Simulation summary

monoclinic ordered GeSe1.5S0.5 (space group C2, monoclinic) was studied in PW91 (remark: doubtful: it includes the strain energy of another functional's geometry), where its alloy formation enthalpy from the I-42d parent compounds GeSe2 and GeS2 equals 2.179 meV per atom.